Crystal & System & Theory & Remark & E_seg,min (from a bulk Mo substitutional site, negative if bound) [eV] \\
\hline
P at the Σ19 (116) symmetric tilt grain boundary about [1-10] in bcc Mo & solute coverage of one atom per 0.61 nm² & DFT-PBEsol & the same calculation in r2SCAN missed its lab check & -2.38 \\